Computed values

Crystal  Case  Theory  Remark  Shortest distance from the molecule's Ru to an inhibitor's H [Å]  Height of the precursor's Ru above the undisturbed layer's top heavy atom [Å]  Net Bader charge of the adsorbed molecule [e]
hydroxylated rutile-type SnO2(110) with 4.7 μ1-OH and 4.7 μ2-OH per nm²  bis(ethylcyclopentadienyl)ruthenium adsorbed on a full inhibitor layer of (dimethylamino)trimethylsilane (bound by SiMe3(NMe2) + H* → SiC3H9* + C2H7N; 2.3 per nm²), 1.29 nm² cell  r2SCAN+rVV10  sensitive to the slab's thickness  3.19  3.3  0.04